Q: What does r2SCAN+rVV10 give for a neutral Ge atom on Si's site in clean Si(001)-(2×1) surface (2.36 nm² surface cell)?
A: The average bond length between Ge in the outermost atomic layer and its host neighbors is 2.46 Å, the ⟨d(Ge–host)⟩ for Ge in atomic layer 2 is 2.42 Å, the mean length of the Ge atom's bonds to the host (in the third atomic layer (between the dimer rows)) is 2.42 Å, the mean length of the Ge atom's bonds to the host (in the third atomic layer (under a dimer row)) is 2.41 Å, the mean length of the Ge atom's bonds to the host (in the fourth atomic layer (between the dimer rows)) is 2.42 Å and the mean length of the Ge atom's bonds to the host (in the fourth atomic layer (under a dimer row)) is 2.38 Å.

Task: estimate the r2SCAN+rVV10 result for a neutral Ge atom on Al's site in bare (11-20) face of AlN (1.07 nm² supercell) (remark: the reference has a trapped carrier, so it depends on that one's depth).
Answer: mean length of the Ge atom's bonds to the host (in the top atomic layer) 1.90 Å, mean length of the Ge atom's bonds to the host (in the second atomic layer) 1.88 Å, mean length of the Ge atom's bonds to the host (in the third atomic layer) 1.88 Å, mean length of the Ge atom's bonds to the host (in the fourth atomic layer) 1.88 Å and mean length of the Ge atom's bonds to the host (in the fifth atomic layer) 1.88 Å